{"formula": "clean AlN(10-10) slab", "case": "N atom (bonded to 2 H and N, and to Al of the surface; donating an H bond to N; one of 2 alike) of intact adsorbed N2H4, adsorbate coverage of 1.08 per nm²", "xc": "r2SCAN ΔSCF on r2SCAN+rVV10 geometries", "remark": "its lab check passed, but had no case like this", "N 1s binding energy (referenced to the vacuum level of the adsorbate-free surface, calibrated to one measured line) [eV]": 406.54, "N 1s BE shift from the substrate signal [eV]": 5.43, "N 1s CLS in the initial-state approximation, relative to the substrate peak [eV]": 4.38, "final-state contribution to the N 1s core-level shift relative to the substrate peak [eV]": 1.05}
{"formula": "antiferrodistortive SrTiO3", "case": "molybdenum atom occupying a titanium lattice site (MoTi), charge 0, spin 1, about C4h symmetry", "xc": "HSE", "remark": "some of the distortion may be the host's own", "total molybdenum spin population [electrons]": 1.32, "total oxygen spin population [electrons]": 0.30, "total strontium spin population [electrons]": 0.02, "total titanium spin population [electrons]": 0.36}
{"formula": "the first transition state in the aqueous cleavage of the Si-N bond of Si(NH2)3-NH2 (a cluster model of silicon nitride) by F⁻", "case": "6 further explicit waters, etchant at 1 mol/L, associative path; at this point: Si-F forms", "xc": "ωB97M-V/SMD//B3LYP-D4", "Wiberg bond index of the Si–N bond to the leaving group": 0.70, "IAO atomic charge at the Si centre [e]": 1.73, "IAO charge on the leaving N [e]": -1.01, "Wiberg bond order (WBO) of the forming silicon–fluorine bond": 0.18}
{"formula": "gaseous SiPh(OMe)", "case": "name: methoxo(phenyl)silicon", "xc": "binary-encounter-Bethe (BEB) theory on G0W0 levels//ωB97X-D3(BJ)", "remark": "not checked against measurements", "total electron impact ionisation cross-section at 10 eV [Å²]": 0.607, "total electron impact ionisation cross-section at 12 eV [Å²]": 1.81, "total electron impact ionisation cross-section at 15 eV [Å²]": 4.36, "total electron impact ionisation cross-section at 20 eV [Å²]": 9.19, "total electron impact ionisation cross-section at 30 eV [Å²]": 16.1, "total electron impact ionisation cross-section at 50 eV [Å²]": 21.5}